Within MS2, Cr2Hf (space group Fd-3m) is found to have a density of states N(E) averaged over approximately E_F ± 0.2 eV of 0.578 states/eV per atom.
MAX-phase niobium gallium carbide was studied in LDA, where its density of states N(E) averaged over approximately E_F ± 0.2 eV equals 0.440 states/eV per atom.
CoFeNi (space group Imm2) was studied in PBEsol, where its density of states N(E) averaged over approximately E_F ± 0.2 eV equals 1.127 states/eV per atom, its ⟨v_F⟩ equals 2.488 10⁵ m/s, its spin polarisation near the Fermi level equals -66.34 %, its modulus of rigidity (Hill average) equals 92.65 GPa, its Hill Young's modulus E_H equals 243.7 GPa and its highest spin magnetic moment among all atomic sites equals 2.531 μB. As measured, CoFeNi (Fm-3m) has a shear modulus of 60 GPa (polycrystal). As measured, CoFeNi (fcc, Fm-3m) has a Young's modulus of 162.3 GPa (tensile test).
Within r2SCAN+rVV10, SnSiC3 (space group R-3m) is found to have a density of states N(E) averaged over approximately E_F ± 0.2 eV of 0.107 states/eV per atom.
Within HSE06, CaCd2GeSi (space group I4mm) (on the lattice of CaAg2GeSi) is found to have a density of states N(E) averaged over approximately E_F ± 0.2 eV of 0.245 states/eV per atom.
AgAuHfZn (space group F-43m) (on the lattice of HfAuCuZn) was studied in PBEsol+SOC, where its density of states N(E) averaged over approximately E_F ± 0.2 eV equals 0.337 states/eV per atom.
CGa2LaMo2 (space group P4/mmm) was studied in HSE06, where its density of states N(E) averaged over approximately E_F ± 0.2 eV equals 0.338 states/eV per atom, its modulus of rigidity (Hill average) equals 109.5 GPa, its Hill Young's modulus E_H equals 266.4 GPa, its elastic tensor component C11 equals 382.4 GPa, its elastic tensor component C12 equals 68.18 GPa and its elastic tensor component C13 equals 77.88 GPa.
Within optPBE-vdW, RuVW4 (space group P4/mmm) is found to have a density of states N(E) averaged over approximately E_F ± 0.2 eV of 0.945 states/eV per atom.
Within r2SCAN, NiB (space group Cmcm) (+6.75% shear strain between [100] and [010]) is found to have a density of states N(E) averaged over approximately E_F ± 0.2 eV of 0.275 states/eV per atom, a ⟨v_F⟩ of 4.856 10⁵ m/s, a strain energy of 15.52 meV/atom and a shear stress τ of 9.358 GPa.
Within LDA+SOC, LaLi4Ag2 (space group I4/mmm) (on the lattice of LaPd4Ag2) is found to have a density of states N(E) averaged over approximately E_F ± 0.2 eV of 0.625 states/eV per atom.
Within PBEsol, C2PSbY4 (space group P-6m2) (on the lattice of Sc4C2SbP) is found to have a density of states N(E) averaged over approximately E_F ± 0.2 eV of 0.304 states/eV per atom.
Within SOGGA, ruthenium monoboride (space group P63/mmc) is found to have a density of states N(E) averaged over approximately E_F ± 0.2 eV of 0.243 states/eV per atom, a ⟨v_F⟩ of 6.982 10⁵ m/s and an E − E(P-6m2) of 79.00 meV/atom.
Within PBEsol, barium silicide (space group P6/mmm) (+0.5% uniaxial strain along [11-20]) is found to have a density of states N(E) averaged over approximately E_F ± 0.2 eV of 0.579 states/eV per atom, a ⟨v_F⟩ of 5.493 10⁵ m/s, a strain energy of 0.075 meV/atom and a uniaxial stress σ (positive in tension) of 0.146 GPa.
Within r2SCAN, C5HfNb2Si2 (space group R3m) is found to have a density of states N(E) averaged over approximately E_F ± 0.2 eV of 0.347 states/eV per atom.
Within r2SCAN, CrTi2 (space group Cmcm) is found to have a density of states N(E) averaged over approximately E_F ± 0.2 eV of 1.304 states/eV per atom.
AuGeAs2 (space group C2/m) (at 20 GPa) was studied in HSE06, where its density of states N(E) averaged over approximately E_F ± 0.2 eV equals 0.279 states/eV per atom.